DFT results

monoclinic RbSrHgCl₅ in C2/c, monoclinic by r2SCAN+rVV10 -> quadrupole coupling size (Sr) 45.8 MHz, highest NQR line (Sr) 7.64 MHz
orthorhombic CaRu₂Al₁₀ in Cmcm, orthorhombic by r2SCAN -> quadrupole coupling size (Ru) 35.9 MHz, highest NQR line (Ru) 10.3 MHz
hexagonal BaAuIn in P6̄m2, hexagonal by r2SCAN -> quadrupole coupling size (In) 267 MHz, highest NQR line (In) 44.5 MHz
orthorhombic Hf₂TiRh₃ in Immm, orthorhombic by r2SCAN -> quadrupole coupling size (Ti) 11.0 MHz, highest NQR line (Ti) 2.17 MHz